Compound  Space group  Case  Theory  Remark  Result  measured
Sc$_{5}$SeS$_{5}$  #12  (100) surface plane, 10.9 Å thick film  r²SCAN+SOC  -  density of states within about 0.2 eV of the Fermi level 0.379 states/eV per atom  -
ordered Ba$_{0.5}$Sr$_{0.25}$Ca$_{0.25}$  #99  (110) surface plane, 16.9 Å thick film  WC  -  density of states within about 0.2 eV of the Fermi level 1.041 states/eV per atom  -
SrMgAgAl$_{2}$  #44  (010) surface plane, 9.0 Å thick film  DFT-PBEsol  doubtful  density of states within about 0.2 eV of the Fermi level 0.648 states/eV per atom  -
B2 TiRu  -  (110) surface plane, 8.6 Å thick film  BLYP  -  density of states within about 0.2 eV of the Fermi level 0.770 states/eV per atom  -
Co2Pt3Ni4  C2/m  -  hybrid DFT (HSE06)  -  density of states within about 0.2 eV of the Fermi level 0.317 states/eV per atom; spin polarisation near the Fermi level -38.07 %; largest spin moment on one atom 2.358 μB  -
Ca$_{3}$Pd$_{2}$Sn$_{3}$  #12  (010) surface plane, 4.6 Å thick film  DFT-PBEsol  doubtful  density of states within about 0.2 eV of the Fermi level 0.448 states/eV per atom  -
Sc$_{3}$AuIn$_{2}$  #123  (110) surface plane, 9.4 Å thick film  DFT-PBEsol  doubtful  density of states within about 0.2 eV of the Fermi level 0.959 states/eV per atom  -
VFeGa  -  (110)-cut slab, t ≈ 10 Å, outermost Ga atoms replaced with In  optB88-vdW  -  density of states within about 0.2 eV of the Fermi level 0.821 states/eV per atom; spin polarisation near the Fermi level -0.03 %; largest spin moment on one atom 0.595 μB  -
Ti$_{5}$TaCo$_{6}$  -  (010)-cut slab, ~12 Å thick ({110} of the parent cubic lattice), outermost Co replaced by Ni  DFT (r2SCAN)  -  density of states within about 0.2 eV of the Fermi level 0.713 states/eV per atom; spin polarisation near the Fermi level 53.81 %  -
HfNb6Mo2  -  (001) film, about 9 Å thick (on the ordered crystal's own axes), with Ti for the outermost Nb  DFT (r2SCAN)  -  density of states within about 0.2 eV of the Fermi level 0.968 states/eV per atom  -
MoRh3Zn2  P4/mmm  (110) surface, 4.0 Å film  hybrid DFT (HSE06)  -  density of states within about 0.2 eV of the Fermi level 0.544 states/eV per atom  -
Y$_{5}$P$_{4}$S  #87  (100) surface plane, 8.8 Å thick film  hybrid DFT (HSE06)  -  density of states within about 0.2 eV of the Fermi level 0.203 states/eV per atom  -
FePd$_{3}$  #166  -  r²SCAN+rVV10  -  density of states within about 0.2 eV of the Fermi level 0.744 states/eV per atom; mean Fermi velocity 4.342 10⁵ m/s; spin polarisation near the Fermi level -51.43 %; largest spin moment on one atom 3.315 μB  FePd3 (Cu3Au type, Pm-3m): ordered moment 2.73 μB (for Fe, 300 K, neutron diffraction and magnetization)
Sc$_{2}$Rh$_{4}$Pt$_{2}$B  #139  -  DFT (r2SCAN)  -  density of states within about 0.2 eV of the Fermi level 0.705 states/eV per atom  -
Y$_{2}$Ni$_{2}$Te  #187  (11$\bar{2}$0) surface plane, 6.0 Å thick film  r²SCAN+rVV10  -  density of states within about 0.2 eV of the Fermi level 0.612 states/eV per atom  -
Sr$_{2}$Ti$_{2}$As$_{2}$OF$_{2}$  #139  -  r²SCAN+SOC  -  density of states within about 0.2 eV of the Fermi level 0.380 states/eV per atom  -